crystal & symmetry & case & functional & ΔH$_{sol}$(Sn) [eV] & Sn dissolution enthalpy under solute-saturated conditions [eV] & relaxation volume of the Sn solute [Å3] \\
\hline
Hf$_6$CN$_2$ & P-31m, #162 & isolated Sn impurity & r2SCAN & 2.02 & 3.10 & 1.4 \\
Ti4CN3 & Pm-3m & dilute Sn solute & r2SCAN & 4.42 & 4.42 & 6.5 \\
ScZr$_5$N$_4$ & C2/m, #12 & isolated Sn impurity & r2SCAN & 2.24 & 3.58 & 0.4 \\
orthorhombic Y$_3$Ge$_5$ & - & isolated Sn impurity & r2SCAN & 0.42 & 0.42 & 8.7 \\